Calculated properties

| formula | symmetry | system | functional | remark | result |
|---|---|---|---|---|---|
| Zn2Pt2La | P2/m | - | HISS | - | electronic density of states near the Fermi level (within about 0.4 eV) 0.365 states/eV per atom |
| TaSi6C7 | R3m | Ge at the C position (site 7 of 7), 3.57% Ge-doped | LDA | - | electronic density of states near the Fermi level (within about 0.4 eV) 0.178 states/eV per atom |
| Rh2AsBi | P21/c | neutral As antisite on the Bi site, 32 atoms per supercell | BEEF-vdW | - | electronic density of states near the Fermi level (within about 0.4 eV) 0.558 states/eV per atom |
| Fe2CoGe | F-43m | - | PBEsol | - | electronic density of states near the Fermi level (within about 0.4 eV) 0.631 states/eV per atom; electron spin polarization in an energy window around EF -4.09 %; largest atomic spin magnetic moment 2.671 Bohr magnetons |
| VTa2TiSi8 | C2 | - | r2SCAN+rVV10 | - | electronic density of states near the Fermi level (within about 0.4 eV) 0.423 states/eV per atom |
| cubic perovskite MoBaO3 | - | Na at the Ba position, 12.5% Na-doped | r2SCAN+SOC | - | electronic density of states near the Fermi level (within about 0.4 eV) 0.361 states/eV per atom |
| Cr4SbSe8 | R-3m | Te at the Se position (3-fold site), 1-in-16 replacement | PBEsol | - | electronic density of states near the Fermi level (within about 0.4 eV) 0.421 states/eV per atom; electron spin polarization in an energy window around EF 84.18 %; total magnetization of the cell 22.16 Bohr magnetons; largest atomic spin magnetic moment 3.068 Bohr magnetons |
| Ag7Au4Sb | C2/m | neutral vacancy on the Ag sublattice (site 1 of 4), 36 atoms per supercell | r2SCAN | - | electronic density of states near the Fermi level (within about 0.4 eV) 0.253 states/eV per atom |
| Sn3TiSr | P63/mmc | - | r2SCAN | - | electronic density of states near the Fermi level (within about 0.4 eV) 0.594 states/eV per atom |
| Mo2NbVO10 | P4mm | neutral vacancy on the Mo sublattice, 28 atoms per supercell | r2SCAN | doubtful | electronic density of states near the Fermi level (within about 0.4 eV) 0.131 states/eV per atom; electron spin polarization in an energy window around EF -94.34 %; total magnetization of the cell 2 Bohr magnetons |
| Sn2ScLa9 | P4/mmm | - | LDA | - | electronic density of states near the Fermi level (within about 0.4 eV) 1.283 states/eV per atom |
| AlNb2C MAX phase | P63/mmc | Sb at the Al position, 1-in-8 replacement | HSE06 | - | electronic density of states near the Fermi level (within about 0.4 eV) 0.300 states/eV per atom |
| Ca2MgAg3Al4 | P-4m2 | neutral Ag vacancy (5-fold site), 30-atom cell | mBEEF | - | electronic density of states near the Fermi level (within about 0.4 eV) 0.501 states/eV per atom |
| Ti2PdSi2 | C2/m | As substituting for Si (next to 3 Pd, 1 Si and 5 Ti), 1 in 12 | r2SCAN | - | electronic density of states near the Fermi level (within about 0.4 eV) 0.575 states/eV per atom |
| InLa3Mg2 | C2/m | - | r2SCAN+SOC | - | electronic density of states near the Fermi level (within about 0.4 eV) 0.922 states/eV per atom |
| Mn6N | C2/m | - | LDA | - | electronic density of states near the Fermi level (within about 0.4 eV) 1.164 states/eV per atom |
| NbAsSe5 | - | Ti at the Nb position in a sheet, 1-in-4 replacement | TM | - | electronic density of states near the Fermi level (within about 0.4 eV) 0.344 states/eV per atom |
| AlRh2Mg2 | P4/mbm | - | r2SCAN | - | electronic density of states near the Fermi level (within about 0.4 eV) 0.248 states/eV per atom |
| Nb2SnPtS8 | Pm | - | r2SCAN+rVV10 | - | electronic density of states near the Fermi level (within about 0.4 eV) 0.313 states/eV per atom |
| Sc6AsP2Sb2Bi | C2/m | - | SCAN | - | electronic density of states near the Fermi level (within about 0.4 eV) 0.227 states/eV per atom |
| AuMgSb | I-4m2 | Te at the Sb position, -2% biaxial strain in the (001) plane, 1/8 doping | WC | - | electronic density of states near the Fermi level (within about 0.4 eV) 0.210 states/eV per atom |
| Fe4Co8SiGe3 | Pm-3m | - | LAK | - | electronic density of states near the Fermi level (within about 0.4 eV) 0.188 states/eV per atom; electron spin polarization in an energy window around EF 62.24 %; largest atomic spin magnetic moment 3.172 Bohr magnetons; mixing energy relative to Co2FeSi and Co2FeGe in the Fm-3m structure 2.113 meV/atom |
| Cu2LaMg6 | P4/mmm | neutral Mg antisite on the La site, 72 atoms per supercell | r2SCAN | - | electronic density of states near the Fermi level (within about 0.4 eV) 0.490 states/eV per atom |
| Co5Fe3 | P4mm | Ru at the Co position (site 1 of 5), 1-in-20 replacement | r2SCAN | - | electronic density of states near the Fermi level (within about 0.4 eV) 0.656 states/eV per atom; electron spin polarization in an energy window around EF -57.74 %; total magnetization of the cell 71.06 Bohr magnetons; largest atomic spin magnetic moment 3.032 Bohr magnetons |
| GaZn2CuY4 | R-3m | Hg at the Zn position, 1-in-8 replacement | HSE06 | - | electronic density of states near the Fermi level (within about 0.4 eV) 0.617 states/eV per atom |
| CoIrSc2 | Fm-3m | - | HISS | - | electronic density of states near the Fermi level (within about 0.4 eV) 0.315 states/eV per atom; electron spin polarization in an energy window around EF -21.77 %; largest atomic spin magnetic moment 1.592 Bohr magnetons |
| Sn2Ru | I4/mcm | Ge at the Sn position, 6.25% Ge-doped | r2SCAN | - | electronic density of states near the Fermi level (within about 0.4 eV) 0.600 states/eV per atom |
| Sc4AsPSe2 | P2/m | - | r2SCAN | - | electronic density of states near the Fermi level (within about 0.4 eV) 0.400 states/eV per atom; mixing energy relative to Sc2AsSe and Sc2PSe in the R-3m structure 2.062 meV/atom |
| Al2WNb3C2 | P3m1 | B at the C position (next to 6 Nb), 1-in-8 replacement | PBEsol | - | electronic density of states near the Fermi level (within about 0.4 eV) 0.372 states/eV per atom |
| Ba2YbReO6 | Fm-3m | neutral Yb vacancy, 40-atom cell | revTPSS | - | electronic density of states near the Fermi level (within about 0.4 eV) 0.442 states/eV per atom |
| Sc4C2F | R-3m | neutral F interstitial, 28-atom cell | PBEsol | doubtful: the cells may differ in a second way, such as a distortion that only some of them made, so their differences needn't come from the stated change | electronic density of states near the Fermi level (within about 0.4 eV) 0.445 states/eV per atom |
| Ag4Nb3HfGe8 | I4mm | - | r2SCAN | - | electronic density of states near the Fermi level (within about 0.4 eV) 0.283 states/eV per atom; mixing energy relative to HfAgGe2 and NbAgGe2 in the P4/nmm structure -1.805 meV/atom |